At the r²SCAN level, LaZn2Al2 in P4/nmm shows a minimum zinc–aluminum bond distance d_min of 2.51 angstrom and a minimum lanthanum–aluminum bond distance d_min of 3.30 angstrom.
At the r²SCAN level, FeNi2Au in Pmmm shows a minimum iron–nickel bond distance d_min of 2.46 angstrom and a minimum nickel–gold bond distance d_min of 2.67 angstrom.
At the r²SCAN level, Zn3Ni2 in R-3m shows a minimum nickel–zinc bond distance d_min of 2.45 angstrom.
According to r²SCAN, In2Zn9Ca in R-3m has a d_NN(Zn–Zn) of 2.57 angstrom, a minimum zinc–indium bond distance d_min of 3.01 angstrom and a minimum calcium–zinc bond distance d_min of 3.10 angstrom.
At the r²SCAN level, GaNb2C in R-3m shows a minimum niobium–carbon bond distance d_min of 2.18 angstrom and a minimum niobium–gallium bond distance d_min of 2.86 angstrom.
According to r²SCAN+rVV10, HoPm2Tl3Se6 in C2/m has a minimum holmium–selenium bond distance d_min of 2.86 angstrom, a minimum promethium–selenium bond distance d_min of 2.93 angstrom and a minimum thallium–selenium bond distance d_min of 3.28 angstrom.
According to r²SCAN+rVV10, Cd2Br3F in C2/m has a minimum cadmium–fluorine bond distance d_min of 2.24 angstrom and a minimum cadmium–bromine bond distance d_min of 2.70 angstrom.
At the r²SCAN level, AlAuPd5 in P4/mmm shows a minimum palladium–aluminum bond distance d_min of 2.47 angstrom and a minimum palladium–gold bond distance d_min of 2.83 angstrom.